rhombohedral Cr1 Fe3 Hf2 (R-3m); r2SCAN; N(E_F) including spin-orbit coupling 0.79 per eV per atom; SOC-corrected cohesive energy 4.99 eV per atom
orthorhombic Al1 Mg1 Sr1 (Imma); r2SCAN; average Bader charge of Sr 1.20 e; average Bader charge of Al -1.86 e
orthorhombic Ac1 As1 Ca1 H2 (Cmcm); r2SCAN; energy offset between the first and second valence bands 0.60 eV
tetragonal Bi1 Pd6 Zn1 (P4/mmm); r2SCAN; free-carrier plasma energy without interband screening 3.78 eV; lowest principal unscreened plasma frequency 3.63 eV; LSPR quality factor −ε′/ε″ (λ = 633 nm) 0.21; fraction of incident sunlight absorbed by an opaque specimen 36 %; visible light transmittance of a 10 nm film 15 %; hyperbolic bandwidth 0.00 eV
orthorhombic SrSc2O4 (strontium scandate) (Cmcm); r2SCAN; principal EFG component V_zz at the Sr site -4.56 ×10²¹ V/m²; asymmetry parameter of the electric field gradient at Sr 0.80; Sr quadrupolar coupling constant C_Q (absolute value) 33.6 MHz; highest ν_NQR(Sr) 5.30 MHz; principal EFG component V_zz at the Sc site -3.77 ×10²¹ V/m²; asymmetry parameter of the electric field gradient at Sc 0.71
orthorhombic Al1 Ca1 Mg14 (Amm2); r2SCAN; Mg–Al nearest-neighbor distance 3.07 angstrom; d_NN(Mg–Mg) 3.09 angstrom; Ca–Al nearest-neighbor distance 3.19 angstrom
ScHfCu2Ge2 (P3m1); r2SCAN; Hf quadrupolar coupling constant C_Q (absolute value) 964 MHz; highest ν_NQR(Hf) 207 MHz
cubic Cu3 F12 K1 Na4 (Im-3); r2SCAN; magnetization M 0.10 Bohr magnetons per atom